First-principles data

GeSi3Sn2 (1 0 0) surface (Imm2), hydrogen-terminated film, 4.1 Å thick by GGA-PBEsol => distance between the film's outermost nuclei other than H 2.341 Å, shortest distance between two atoms other than H 2.333 Å
orthorhombic PtSi by GGA-PBEsol => density of states within about 0.4 eV of the Fermi level 0.254 states/eV per atom
MgAl (R-3m) by GGA-PBE => density of states within about 0.2 eV of the Fermi level 0.401 states/eV per atom, mean Fermi velocity 11.99 10⁵ m/s
AlInSb2 (11-20) surface (R3m), 4.5 Å thin film by HSE => electron affinity 3.49 eV